| compound | space group | system | functional | result |
|---|---|---|---|---|
| orthorhombic Ag$_{4}$Al$_{3}$ | Immm | +2% biaxial strain in the (001) plane | r2SCAN | volume per atom 17 Å3/atom |
| NaHgSbO4 | I-4 | - | GAM | one-third of the trace of the high-frequency dielectric tensor 3.579; static refractive index n(0) averaged over directions 1.892 |
| trigonal ZrPt$_{2}$S$_{2}$Se$_{4}$ | P3m1 | - | r²SCAN+rVV10 | heat of formation -0.9 eV/atom |
| trigonal Cd$_{2}$Mg$_{4}$S$_{3}$Se$_{3}$ | P3m1 | - | PBEsol | reciprocal of the direction-averaged inverse hole effective mass 0.417 m_0; G$_{Hill}$ 16.16 GPa; Young's modulus E in the Hill approximation 43.99 GPa; elastic constant C$_{11}$ 76.74 GPa; elastic constant C$_{12}$ 45.49 GPa |
| rhombohedral K$_{2}$ZnGeCl$_{6}$ | R3 | +1.5% biaxial strain in the (10-10) plane | PBEsol | strain energy 0.321 meV atom⁻¹; average of the two in-plane principal stresses (tension taken as positive) 0.112 GPa |
| Ca3Ag | Pm-3m | - | PBEsol | heat of formation 0.0 eV/atom |
| orthorhombic GaAlNAs | P222$_{1}$ | - | r2SCAN | unit-cell parameter a 5.030 Å; lattice parameter b 5.041 Å; unit-cell edge length c 5.064 Å; ρ$_{calc}$ 4.801 g/cc; ⟨d$_{NN}$⟩ 2.097 Å; minimum first-shell distance around Ga 2.098 Å |
| trigonal NbWSi$_{2}$C$_{4}$ | P3m1 | - | MS-PBEl | volume per atom 12 Å3/atom |
| tetragonal ordered IrCo$_{2}$Al$_{0.5}$Ga$_{2.5}$ | I4/mmm | - | optPBE-vdW | calculated VBM–CBM gap 0.0 eV |
| AlGa3P4 | Amm2 | - | r2SCAN | highest Γ-point phonon frequency of the simulation cell 458.0 cm⁻¹; formation energy referenced to the P42/mnm phases of AlP and GaP 3.251 meV atom⁻¹ |
| monoclinic SrAl$_{4}$O$_{7}$ (strontium dialuminate) | C2/c | +2% biaxial strain in the (001) plane | PBEsol | strain energy 6.079 meV atom⁻¹; average of the two in-plane principal stresses (tension taken as positive) 3.612 GPa |
| Sc2Hf2O7 | Fd-3m | - | SCAN+rVV10 | calculated VBM–CBM gap 2.8 eV |